DFT results

According to PBEsol, tetragonal MgNbTi2 (P4/mmm) has a C13 of 64.48 GPa, a C33 of 84.02 GPa, a C44 of 45.70 GPa, an isotropically averaged Drude plasma energy of 4.117 eV, an ω_p (basal plane) of 4.231 eV and an unscreened plasma frequency along c of 3.881 eV.
According to HSE06, rhombohedral IrTi3Sc2 (R-3m) has a C13 of 90.60 GPa, a C33 of 205.9 GPa, a C44 of 59.17 GPa, a largest on-site spin moment of 0.878 μ_B, a Poisson's ratio from the Hill-averaged bulk and shear moduli of 0.330 and a polycrystalline longitudinal sound velocity of 5.318 km/s.